Simulation summary

| crystal | symmetry | system | method | remark | equilibrium E_a for Ru-vacancy-assisted diffusion from the ground-state site, Ru-rich [eV] | equilibrium activation energy for diffusion by the Si vacancy mechanism, relative to its most stable site (Ru-rich limit) [eV] | equilibrium activation energy for diffusion by the Ru vacancy mechanism, relative to its most stable site (Si-rich limit) [eV] | equilibrium E_a for Si-vacancy-assisted diffusion from the ground-state site, Si-rich [eV] |
|---|---|---|---|---|---|---|---|---|
| RuSi | #221 | Nb in solid solution, chemical-potential range limited by precipitation of the pure elements or by vacancies forming spontaneously, without other compounds as competing phases | PBEsol on r2SCAN geometries | the same calculation in r2SCAN missed its lab check; may not be converged with the cell's size; this route is in doubt | 5.41 | 3.76 | 4.01 | 6.05 |